Computed values

LDA predicts that Pb substituting for Al (site 2 of 2) in Ga4Al3As7 in P1 (1 in 6) (remark: doubtful: the moment doesn't fit the electron count, so bands are partly filled on this k-mesh) has a calculated widest band gap in the vicinity of the Fermi level of 0.382 eV and a calculated energy gap between occupied and unoccupied states of 0.000 eV.
PBEsol gives the (110) tetragonal Cd2OS surface in I-42d (3.9 Å film) (remark: doubtful: this method may have relaxed the cell to another structure than the given one) a calculated band gap of 1.8 eV.
HSE06 gives a neutral S vacancy defect (Vac_S) (site 2 of 3) in trigonal S3Se3Te2Zn8 in P3m1 (48-atom cell, from the pure elements) (remark: doubtful: it includes the strain energy of another functional's geometry) an E_form of 4.0 eV.
r2SCAN gives a neutral Y vacancy defect (Vac_Y) (next to 12 Ni, 1 Pt and 3 Y) in monoclinic Ni8PtY3 in Cm (36-atom cell, from the pure elements) an E_form of 2.7 eV.
rVV10 predicts that orthorhombic GaInSe2 in Pmm2 has a ΔH_f of -0.5 eV/atom.
LDA predicts that tetragonal Ir2TaTi in P4/mmm has a density of electronic states g(E) within roughly 0.4 eV on either side of the Fermi level of 0.627 states/eV per atom.
HSE06 predicts that the (11-20) rhombohedral HgMgS2 surface in R-3m (7.9 Å film) has an electron affinity of 3.5 eV.
r2SCAN+SOC gives a neutral interstitial C atom (C_i) in tetragonal Mo2V in I4/mmm (27-atom cell) a density of electronic states g(E) within roughly 0.4 eV on either side of the Fermi level of 0.527 states/eV per atom.
BEEF-vdW gives a neutral Zn vacancy defect (Vac_Zn) in cubic CoGeNiZn in F-43m (32-atom cell) (remark: doubtful) a net μ_spin per cell of 7.334 μ_B.
HSE06 gives P substituting for Se (site 5 of 6) in Cd2Zn2Se3Te in Pm (1 in 12) (remark: doubtful: a missing or small moment may come from starting with too little spin, or none) a calculated widest band gap in the vicinity of the Fermi level of 1.121 eV, a net μ_spin per cell of 0.000 μ_B and a largest atomic spin magnetic moment of 0.000 μ_B.
r2SCAN predicts that a neutral interstitial C atom (C_i) in cubic Al3BaFe in Pm-3m (35-atom cell, from the pure elements) has an E_form of 1.4 eV.
PBEsol predicts that the (110) orthorhombic S2TeTl2 surface in Cmc2_1 (11.9 Å film) has a calculated lowest direct bandgap of 0.820 eV.
PBEsol gives the (110) orthorhombic FeZn2 surface in Cmcm (10.2 Å film) a γ_surf of 1.6 J/m2.
r2SCAN gives Ni3Cu in C2/m an a of 8.214 Å, a cell parameter along the b axis of 2.469 Å and a cell parameter along the c axis of 4.294 Å.
BEEF-vdW predicts that the (110) tetragonal Ga4PdSc5 surface in P4/mmm (9.4 Å film) has a density of electronic states g(E) within roughly 0.2 eV on either side of the Fermi level of 0.839 states/eV per atom.
PBEsol gives the (101) B11 AgTi surface in P4/nmm (10.8 Å film) a γ_surf of 1.9 J/m2.
HSE06 predicts that the (010) monoclinic Au2Pd5Zn2 surface in C2/m (4.0 Å film) (remark: doubtful: it includes the strain energy of another functional's geometry) has a γ_surf of 1.3 J/m2.
PBEsol gives Mg6SSe5 in P31m a ΔH_f of -1.3 eV/atom.
HSE06 gives a neutral Mg antisite on the Sn site (Mg_Sn) (site 1 of 2) in monoclinic HgMgSe4Sn2 in P2/m (32-atom cell) a density of electronic states g(E) within roughly 0.4 eV on either side of the Fermi level of 0.129 states/eV per atom.
SevenNet-0 (machine-learned potential) predicts that ilmenite-type magnesium metastannate in R-3 has an average volume per atom of 12 A^3/atom.
r2SCAN gives triclinic Cu8GaGeZn2 in P-1 (remark: doubtful: it includes the strain energy of another functional's geometry) a mixing enthalpy with respect to C2/m Cu4ZnGa and C2/m Cu4ZnGe of -0.297 meV/atom.
LDA predicts that trigonal NiSe (nickel(II) selenide) in P-3m1 has a density of electronic states g(E) within roughly 0.2 eV on either side of the Fermi level of 0.851 states/eV per atom and a Fermi-surface average of v_F of 3.601 10⁵ m/s.
r2SCAN gives trigonal AlAsIn3Sb3 in P3m1 an a of 4.470 Å and a cell parameter along the c axis of 14.79 Å.
r2SCAN+rVV10 gives Sb substituting for Ge (site 4 of 4) in Ge4SSe3 in P21 (1 in 16) an a of 7.450 Å, a cell parameter along the b axis of 4.549 Å, a cell parameter along the c axis of 11.54 Å, a mean dopant–neighbour distance over the 3 closest atoms of 2.682 Å and a per-atom volume change ΔV/V_0 of 0.448 %.
HSE03 gives the (001) tetragonal AuTi2 surface in I4/mmm (22.3 Å film) a calculated band gap of 0.0 eV.
PBEsol gives cubic AlCrLa6O2 in Fm-3m a spin polarization around the Fermi energy of 1.53 %, a G_H of 32.93 GPa, a transverse sound velocity v_t of the polycrystalline aggregate of 2.270 km/s and a Debye temperature (elastic) of 259.6 K.
vdW-DF gives the (110) tetragonal Ir3Rh2 surface in I4/mmm (7.6 Å film) an electron work function of 5.2 eV.
r2SCAN+D3(BJ) predicts that Cu incorporated on the Se sublattice (Cu_Se) (site 1 of 2) in β-selenium(IV) oxide in Pmc2_1 (1 in 16) (remark: doubtful: the cell's symmetry or starting geometry may have kept it from a lower structure) has a net μ_spin per cell of 3 μ_B and a largest atomic spin magnetic moment of 1.064 μ_B.
PBEsol gives trigonal CoRu in P3m1 a density of electronic states g(E) within roughly 0.4 eV on either side of the Fermi level of 1.112 states/eV per atom, a spin polarization around the Fermi energy of -6.40 % and a largest atomic spin magnetic moment of 1.442 μ_B.
rev-vdW-DF2 predicts that a sheet of InSiTe3 in P-31m (3 layers) has a cleavage energy of 0.3 J/m2.
HSEsol predicts that a slab cut parallel to the (10-10) plane of Cd3MgS6Zn2 (about 12 Å thick ({11-20} on the underlying hexagonal axes), with Te for the outermost S) has an electron affinity of 3.5 eV.
DD-r2SCANH predicts that Cl incorporated on the N sublattice (Cl_N) in w-boron nitride (6.25% Cl) (remark: doubtful: the cells may differ in a second way, such as a distortion that only some of them made, so their differences needn't come from the stated change) has a calculated widest band gap in the vicinity of the Fermi level of 5.111 eV and a calculated energy gap between occupied and unoccupied states of 5.111 eV. When undoped BN (phase not stated) is measured, the band gap is 6.4 eV (300 K, indirect).